Calculated properties

Co<sub>4</sub>Ga in R-3m was studied in DFT-r2SCAN, where its maximum atomic magnetic moment μ<sub>max</sub> equals 2.16 Bohr magnetons, its magnetization equals 1.43 T, its modulus of the electron spin polarization P(E<sub>F</sub>) equals 66 % and its energy change from FM to the most stable non-FM ordering equals 70 meV per magnetic atom.

Ni<sub>3</sub>BiN in P4/nmm was studied in r2SCAN+rVV10, where its average volume per atom equals 14.2 Å³ per atom.

Within DFT-r2SCAN, NdRh2Ge2 in I4/mmm is found to have a density of 9.10 g/cm3, an energy relative to competing phases of -64 meV/atom and a DOS at the Fermi level of 0.54 per eV per atom.

Within DFT-r2SCAN, Mn<sub>2</sub>FeB<sub>4</sub> in Pmmm is found to have an average volume per atom of 8.0 Å³ per atom.

Within r2SCAN+rVV10, Sc3BSe6 in P31m is found to have a formation enthalpy of -1.41 eV per atom.

CuMnOSe in Pmmn was studied in DFT-r2SCAN, where its density equals 5.89 g/cm3, its energy relative to competing phases equals 63 meV/atom, its cohesive energy per atom equals 4.18 eV per atom and its DOS at the Fermi level equals 0.42 per eV per atom.

Within DFT-r2SCAN, NbCu4 in Immm is found to have a density of 9.01 g/cm3, an energy relative to competing phases of 47 meV/atom, a cohesive energy per atom of 4.37 eV per atom and a DOS at the Fermi level of 0.50 per eV per atom.

ordered Cs<sub>0.25</sub>Na<sub>1.75</sub>S<sub>5</sub> in P2<sub>1</sub>/c was studied in r2SCAN, under hydrostatic pressure, where its bulk modulus from hydrostatic compression equals 17 GPa.

Within DFT-r2SCAN, InSbO<sub>4</sub> in P-42<sub>1</sub>m (non-spin-polarized) is found to have a density of 6.81 g/cm3 and a cohesive energy per atom of 4.43 eV per atom. In the lab, InSbO4 (monoclinic) shows a density of 6.89 g/cm³.

Within optB86b-vdW, Be<sub>2</sub>PdBr<sub>6</sub> in C2/m is found to have a magnetic moment of 0.00 μB per atom.

LiNiPO4 in Cc was studied in r2SCAN+U, where its density equals 3.75 g/cm3.

Within r2SCAN+U, Ru<sub>2</sub>VO<sub>6</sub> in Pc is found to have a formation enthalpy of -1.68 eV per atom.

Within r2SCAN+rVV10, BeGeAs2 in I-42d is found to have a shear modulus μ of 59 GPa and an elastic modulus (E) of 141 GPa.

RbCoO<sub>2</sub> in P-1 was studied in r2SCAN+U, where its magnetic moment equals 0.33 μB per atom.

MnS in P-3m1 was studied in r2SCAN+rVV10, where its formation enthalpy equals -1.05 eV per atom. Experimentally, MnS (α, Fm-3m) has a formation enthalpy of -51.2 kcal/mol (298 K).

Within r2SCAN+U, CuNi<sub>3</sub>O<sub>4</sub> in Cmmm is found to have an average volume per atom of 9.3 Å³ per atom.